Computed values

rhombohedral perovskite LAO, Cr substituting for Al (CrAl), net magnetization 1 μB (q = +2), 2 μB (q = +1)
functional: DD-r2SCAN
mass-weighted structural difference ΔQ = (Σ m$_i$ ΔR_i²)^½ between charge states +2 and +1: 1.51 amu^½ Å
largest shift in atomic position between the relaxed +2 and +1 charge states: 0.09 angstrom

Al on Si's site near the interface of Si3N4 on the polar faces of Al0.25Ga0.75N, 2.6 Å into the amorphous Si3N4 from interface 1, the metal face, (0001), of Al0.25Ga0.75N against Si3N4, at a site bonded to 4 N
functional: HSE06
remark: one site in one model; a metastable level; involves a charge at which the stack's own anions bond to each other; the defect moves or rebonds away from this site; not converged with the cell's size; this method missed its lab check; includes rebonding
mass-weighted atomic displacement on charge capture or emission, ΔQ (+1/0): 8.6 amu^½ Å

zinc(II) selenide, Cu substituting for Zn (CuZn), net magnetization 1 μB (q = 0), 0 μB (q = -1)
functional: HISS
mass-weighted structural difference ΔQ = (Σ m$_i$ ΔR_i²)^½ between charge states 0 and -1: 2.37 amu^½ Å
largest shift in atomic position between the relaxed 0 and -1 charge states: 0.09 angstrom

4H-silicon carbide, vacancy–F complex (VC–FC), C(k) and C(k) sites, total magnetization 1 μ_B (q = +2) and 0 μ_B (q = +1), metastable structure at q = +1
functional: DD-r2SCAN
mass-weighted structural difference ΔQ = (Σ m$_i$ ΔR_i²)^½ between charge states +2 and +1: 1.28 amu^½ Å
largest shift in atomic position between the relaxed +2 and +1 charge states: 0.19 angstrom

interstitial oxygen near the interfaces of a HfO$_2$/SiO$_2$ bilayer dielectric on Si(001), Δz = 0.8 Å into Si from interface 1 (top (001) face, Si against SiO$_2$), 2 Si bonded in the 0 state, 2 Si in the -2 state
functional: HSE06
remark: one site in one model; one charge is only metastable; the defect moves or rebonds away from this site; not converged with the cell's size; its depth differs with its charge; this method missed its lab check; includes rebonding
mass-weighted atomic displacement on charge capture or emission, ΔQ (0/-1): 20.5 amu^½ Å

β-silicon nitride, Si–Al complex (SiN–AlSi), 3-fold Si-coordinated N site, mean distance 1.73 Å, total magnetic moment 1 μB for q = +3 and 0 μB for q = +2, metastable configuration for q = +2
functional: DD-r2SCAN
remark: one charge is never the lowest (negative U)
mass-weighted structural difference ΔQ = (Σ m$_i$ ΔR_i²)^½ between charge states +3 and +2: 1.94 amu^½ Å
largest shift in atomic position between the relaxed +3 and +2 charge states: 0.26 angstrom

Al$_2$SiO$_5$/GaN(0001) interface with a nearby nitrogen vacancy, interface 2: N-polar GaN(000$\bar{1}$) against Al$_2$SiO$_5$, site 3.5 Å into GaN with 4 Ga neighbours
functional: HSE06
remark: one site in one model; one charge is only metastable; this method missed its lab check; includes rebonding
mass-weighted atomic displacement on charge capture or emission, ΔQ (+1/-1): 14.1 amu^½ Å

HZO (Pc), Hf vacancy (VHf), net magnetization 0 μB (q = 0), 1 μB (q = -1)
functional: r²SCAN
remark: the same atoms are lower as another defect
mass-weighted structural difference ΔQ = (Σ m$_i$ ΔR_i²)^½ between charge states 0 and -1: 6.14 amu^½ Å
largest shift in atomic position between the relaxed 0 and -1 charge states: 1.04 angstrom

magnesia, Ge substituting for Mg (GeMg), net magnetization 1 μB (q = +1), 0 μB (q = 0)
functional: HSE06
remark: one charge is never the lowest (negative U)
mass-weighted structural difference ΔQ = (Σ m$_i$ ΔR_i²)^½ between charge states +1 and 0: 1.40 amu^½ Å
largest shift in atomic position between the relaxed +1 and 0 charge states: 0.13 angstrom

A-lanthana, Cr substituting for La (CrLa), net magnetization 5 μB (q = -2), 4 μB (q = -3)
functional: HSE06
remark: one charge is never the lowest (negative U); the spin is unsure; it has rearranged away from the named sites
mass-weighted structural difference ΔQ = (Σ m$_i$ ΔR_i²)^½ between charge states -2 and -3: 6.62 amu^½ Å
largest shift in atomic position between the relaxed -2 and -3 charge states: 0.54 angstrom

InGaZnO4 (P2/m), W on In's site next to a vacancy of Ga, with its cations ordered, on the In site with 6 O neighbours at a mean 2.19 Å, net spin 0 μB at charge 0 and 1 μB at charge -1, in a metastable form at charge 0
functional: HISS
remark: the same atoms are lower as another defect
mass-weighted structural difference ΔQ = (Σ m$_i$ ΔR_i²)^½ between charge states 0 and -1: 3.22 amu^½ Å
largest shift in atomic position between the relaxed 0 and -1 charge states: 0.18 angstrom

aluminum arsenide, interstitial H atom (H$_{\mathrm{i}}$), net magnetization 1 μB (q = 0), 0 μB (q = -1)
functional: r²SCAN
remark: one charge is never the lowest (negative U)
mass-weighted structural difference ΔQ = (Σ m$_i$ ΔR_i²)^½ between charge states 0 and -1: 3.68 amu^½ Å
largest shift in atomic position between the relaxed 0 and -1 charge states: 0.43 angstrom

wurtzite ZnO (P63mc), Te on O's site, net spin 0 μB at charge +4 and 1 μB at charge +3, in a metastable form at charge +3
functional: DD-r2SCAN
remark: the same atoms are lower as another defect; one charge is never the lowest (negative U); an unsure charge correction
mass-weighted structural difference ΔQ = (Σ m$_i$ ΔR_i²)^½ between charge states +4 and +3: 9.00 amu^½ Å
largest shift in atomic position between the relaxed +4 and +3 charge states: 0.80 angstrom

wurtzite GaN (P63mc), Ca on Ga's site next to a vacancy of Ga, net spin 1 μB at charge -1 and 2 μB at charge -2, in a metastable form at charge -1
functional: r²SCAN
remark: may be a broken-symmetry spin state; one charge is never the lowest (negative U); the pair isn't bound at some charges
mass-weighted structural difference ΔQ = (Σ m$_i$ ΔR_i²)^½ between charge states -1 and -2: 2.15 amu^½ Å
largest shift in atomic position between the relaxed -1 and -2 charge states: 0.27 angstrom

Ge on In's site near the interface of amorphous HfO2 on amorphous In3GaZn2O8, 0.7 Å into the amorphous In3GaZn2O8 from interface 2, at a site bonded to 6 O
functional: HSE06
remark: one site in one model; one charge is only metastable; this method missed its lab check; includes rebonding
mass-weighted atomic displacement on charge capture or emission, ΔQ (+1/-1): 17.1 amu^½ Å

cassiterite (stannic oxide), Hg substituting for Sn (HgSn), net magnetization 1 μB (q = -1), 0 μB (q = -2)
functional: r²SCAN
mass-weighted structural difference ΔQ = (Σ m$_i$ ΔR_i²)^½ between charge states -1 and -2: 1.44 amu^½ Å
largest shift in atomic position between the relaxed -1 and -2 charge states: 0.09 angstrom